Computed values

Sn3Pd4Ca4 (C2/c) by r2SCAN meta-GGA => states at Fermi level with spin-orbit coupling 0.37 per eV per atom
SnCu4Li3O8 (C2/m) by r2SCAN meta-GGA => states at Fermi level with spin-orbit coupling 0.12 per eV per atom
YbRh2 (Fd-3m) by r2SCAN meta-GGA => states at Fermi level with spin-orbit coupling 1.79 per eV per atom
Ti3V3Pt2 (Pmm2) by r2SCAN meta-GGA => states at Fermi level with spin-orbit coupling 0.56 per eV per atom, cohesive energy with spin-orbit coupling 5.38 eV/atom
Sn2Au5Sb2 (C2/m) by r2SCAN+rVV10 => states at Fermi level with spin-orbit coupling 0.36 per eV per atom
In2Hf2C (R-3m) by r2SCAN meta-GGA => states at Fermi level with spin-orbit coupling 0.33 per eV per atom
Ti8NiAu3 (P4/mmm) by r2SCAN meta-GGA => states at Fermi level with spin-orbit coupling 0.49 per eV per atom
BiZnZr6 (Pm-3) by r2SCAN meta-GGA => states at Fermi level with spin-orbit coupling 0.94 per eV per atom
HfLaGe3 (P63/mmc) by r2SCAN meta-GGA => states at Fermi level with spin-orbit coupling 0.24 per eV per atom
HfY2P3 (P-3m1) by r2SCAN meta-GGA => states at Fermi level with spin-orbit coupling 0.23 per eV per atom, cohesive energy with spin-orbit coupling 5.77 eV/atom
SnPd6Ca2 (C2/m) by r2SCAN meta-GGA => states at Fermi level with spin-orbit coupling 0.28 per eV per atom
Pt5Ba (P6/mmm) by r2SCAN meta-GGA => states at Fermi level with spin-orbit coupling 0.51 per eV per atom
SnCuLa2Se5 (Cmc21) by r2SCAN+rVV10 => states at Fermi level with spin-orbit coupling 0.31 per eV per atom
In3AuK (I4mm) by r2SCAN meta-GGA => states at Fermi level with spin-orbit coupling 0.44 per eV per atom
Al3IrZr2 (P63/mmc) by r2SCAN meta-GGA => states at Fermi level with spin-orbit coupling 0.57 per eV per atom, cohesive energy with spin-orbit coupling 5.56 eV/atom
Zn3AuHf4 (Pmm2) by r2SCAN meta-GGA => states at Fermi level with spin-orbit coupling 0.71 per eV per atom